Computed values

[a learned potential (on structures that it relaxed and DFT didn't)] ZnSc2O4 in Fd-3m, ion: Cu, by: interstitial, directions: 1: migration barrier for interstitial Cu along the easiest path, by a learned potential = 0.148 eV
[a learned potential (on structures that it relaxed and DFT didn't)] Fe3Si2O8 in P21/c, ion: Cu, by: interstitial, directions: 1 (remark: here with no correction for the supercell's size): migration barrier for interstitial Cu along the easiest path, by a learned potential = 2.258 eV
[a learned potential (on structures that it relaxed and DFT didn't)] tetragonal barium magnesium disilicate, ion: Cu, by: interstitial, directions: 1: migration barrier for interstitial Cu along the easiest path, by a learned potential = 0.529 eV
[a learned potential (on structures that it relaxed and DFT didn't)] Fe9Ga7O24 in P1, ion: Cu, by: interstitial, directions: 1: migration barrier for interstitial Cu along the easiest path, by a learned potential = 0.569 eV
[a learned potential (on structures that it relaxed and DFT didn't)] Nb2Mn2Mg2O9 in P-3c1, ion: Cu, by: interstitial, directions: 1: migration barrier for interstitial Cu along the easiest path, by a learned potential = 0.56 eV
[a learned potential (on structures that it relaxed and DFT didn't)] gamma-Ca2SiO4 in Pnma, ion: Cu, by: interstitial, directions: 1: migration barrier for interstitial Cu along the easiest path, by a learned potential = 0.307 eV
[a learned potential (on structures that it relaxed and DFT didn't)] VCdO3Cl in Pnma, ion: Cu, by: interstitial, directions: 1: migration barrier for interstitial Cu along the easiest path, by a learned potential = 0.163 eV
[a learned potential (on structures that it relaxed and DFT didn't)] Zr6CN in P-31c, ion: Cu, by: interstitial, directions: 1: migration barrier for interstitial Cu along the easiest path, by a learned potential = 2.03 eV
[a learned potential (on structures that it relaxed and DFT didn't)] HfGd2O5 in Cmcm, ion: Cu, by: interstitial, directions: 1: migration barrier for interstitial Cu along the easiest path, by a learned potential = 1.309 eV
[a learned potential (on structures that it relaxed and DFT didn't)] ordered Sn0.25Ge0.75O2 in P3221, ion: Cu, by: interstitial, directions: 1: migration barrier for interstitial Cu along the easiest path, by a learned potential = 0.21 eV
[a learned potential (on structures that it relaxed and DFT didn't)] VSc3O6 in Ia-3, ion: Cu, by: interstitial, directions: 1: migration barrier for interstitial Cu along the easiest path, by a learned potential = 0.263 eV
[a learned potential (on structures that it relaxed and DFT didn't)] CoBa3O5 in I4/mcm, ion: Cu, by: interstitial, directions: 1: migration barrier for interstitial Cu along the easiest path, by a learned potential = 0.84 eV